First-principles data

According to r2SCAN, Na interstitial at the Si-core Lomer dislocation in carborundum (SiC) (F-43m) (Burgers vector 1/2⟨110⟩, line along ⟨110⟩, glide plane (001), core structure: 5/7 ring, one defect per 12.3 Å of line) (remark: the crystal between the cell's cores is strongly sheared) has a distance between sodium and its closest atom in the bulk, charge +1 of 1.99 angstrom and a q_Löwdin(Na), bulk, defect charge +1 of 0.80 e.